WC-type NbN in #187, +1.5% [11-20]/[1-100] shear strain; PBEsol; N(E) within ~0.2 eV of E_F: 0.123 states/eV per atom; strain energy: 1.446 meV atom⁻¹; shearing stress: 2.942 GPa